DFT results

We ran r2SCAN on AlGaN2 in P3m1, no. 156 (P3m1 site ordering, fraction of unlike pairs = 38%) and found that its E_rel (reference: P3m1 ordering, 25% unlike pairs) is 0.317 meV per atom.